Computed values

Task: estimate the DFT (PBEsol) result for LaB6 (Pm-3m, No. 221).
Answer: magnetic moment 0.00 μB/atom